Computed values

crystal  symmetry  system  functional  remark  isotropic ⁹¹Zr hyperfine coupling a [MHz]
monoclinic zirconium dioxide  P21/c, #14  vacancy on the O sublattice paired with N replacing O (V(O)–N(O)), charge 0, spin 1/2, on the O site with 4 Zr at a mean 2.21 Å and the O site with 3 Zr at a mean 2.09 Å, about C1 symmetry, nucleus: Zr with 5 O at 2.09 to 2.18 Å and 1 N at 2.12 Å, 4.14 Å from the atom with the most spin  PBEsol on HSE06 geometries  hardly checked against measurements for such a metal; much of the isotropic part may be the PAW potential's error; the isotropic part is numerically unsure by about 3 MHz; the orbital term is left out, and may be large; the isotropic part lacks core polarization  -39.0